Q: What does LAK on r2SCAN geometries give for InGaZnO4 (R3m) with [H_O] = 7.7×10²⁰ cm⁻³ (1.56% of all O sites) (crystal with Ga and Zn in separate layers, periodic array of neutral dopants, site beside 1 Ga and 3 Zn, at the undoped r2SCAN lattice, no spin-orbit coupling) (remark: not checked against measurements)?
A: The zone-folding-corrected Fermi velocity ratio vF(doped)/vF(undoped band) is 0.91, the Fermi-surface spectral weight of the unfolded band is 94 %, the fraction of the band's weight on hydrogen at the Fermi surface is 0.3 % and the projection of the pristine host band onto the atom the dopant replaces, at the Fermi surface is 0.7 %.

Q: What does rev-vdW-DF2 on r2SCAN+rVV10 geometries give for one NH3 molecule in low-density amorphous SiO2 network (remark: not checked against measurements; the glass is a bond-switching model)?
A: The E_sol (most stable site, vs. free gas, < 0 if bound, median of 5 cells) is -0.73 eV.

Task: estimate the r2SCAN+rVV10 result for tetragonal (P42/nmc) Hf0.5Zr0.5O2:Sc with Sc at a cation-site fraction of 6.25% and compensating V_O at an O-site fraction of 1.56% (in-plane lattice fixed to the polar phase's (111) plane at -3% biaxial strain, most stable orientation of this phase, one Hf15Zr15Sc2O63 special quasirandom structure) (remark: the tetragonal cell is distorted, and is tetragonal only on average).
Answer: average AIM (Bader) charge of Sc 2.13 e, average AIM (Bader) charge of Hf 2.72 e, average AIM (Bader) charge of Zr 2.68 e and average AIM (Bader) charge of O -1.35 e

Q: What does PBE0-D3(BJ)//ωB97X-D3(BJ) give for gaseous AsMe2 (name: dimethylarsenic) (remark: not checked against measurements)?
A: The vertical ionization potential is 7.99 eV, the EA_v is 0.48 eV, the EA (adiabatic) is 0.57 eV and the vertical detachment energy of the anion is 0.58 eV.

Q: What does r2SCAN+rVV10 give for the reaction MoCl5 → MoCl4* + Cl* at a full inhibitor layer of trimethylamine (bound by NMe3 → C3H8N* + ½ H2; 3.4 per nm²), less one molecule per cell, on clean W(110) surface (lateral cell area: 1.48 nm²) (remark: not checked against measurements; other bonds change too)?
A: The ΔEr for forming the adsorbed products from the non-interacting reactants is -5.76 eV.

Task: estimate the optB88-vdW//rev-vdW-DF2 result for the surface reaction Ru(OH)(ads) + H(ads) → Ru(ads) + H2O(ads) on Ru(10-11) (remark: the same calculation in rev-vdW-DF2 missed its lab check; the saddle is only one stage's, and another may be higher; DFT didn't follow the whole path).
Answer: ΔE‡ from the separately adsorbed reactants 1.41 eV

Q: What does rev-vdW-DF2 give for CH3NCH2 on Ir(111)?
A: The change in zero-point energy upon adsorption is 0.07 eV, the q_ads (Bader) is -0.27 e, the adsorption-induced work function shift Δφ for a surface area of 1.03 nm² per adsorbate is -0.82 eV and the upper end of the adsorbate's harmonic vibrational spectrum is 2988 cm-1.

Q: What does B3LYP-D4/C-PCM give for TS2 for Si–O bond cleavage in Si(OH)F2-OSiH3 (SiO2 cluster model) by aqueous HF2⁻ (3 further explicit waters, etchant at 1 mol/L, associative path; at this point: Si-F forms and H transfer)?
A: The Si–O(leaving group) distance is 1.688 Å, the absolute value of the imaginary frequency is 180 cm-1, the Si···F distance for the bond being formed is 2.272 Å and the bond angle between the attacking and departing groups is 176 degrees.